DFT results

a single Mo adatom on Cu(100) with Ti in a quarter of its top layer by DFT-PBEsol (remark: the same calculation in r2SCAN+rVV10 missed its lab check on metal adatoms; the adatom is metastable, as it's lower once it enters or rearranges the surface; the added element's arrangement is assumed) → adsorption energy relative to the free atom (negative = bound) -4.711 eV
hydroxylated ZrO₂(1̄11) in the monoclinic phase, with 4.5 bridging OH/nm², reaction O-H* + MoO2Cl2 → O-MoO2Cl* + HCl at a full inhibitor layer of (dimethylamino)trimethylsilane (bound by SiMe3(NMe2) + H* → SiC3H9* + C2H7N; 3.0 per nm²), less one molecule per cell,, 1.33 nm² cell, gas at 10 Pa by transition-state theory on HSE06-D3(BJ)//r2SCAN+rVV10 (remark: not checked against measurements; from a constrained structure, not a true saddle; the products lie above the transition state; with estimated vibrations) → log10 k_fwd (k_fwd in s⁻¹, adsorbed reactant) at 400 °C 12.2, log10 of the reaction probability at 400 °C 0.0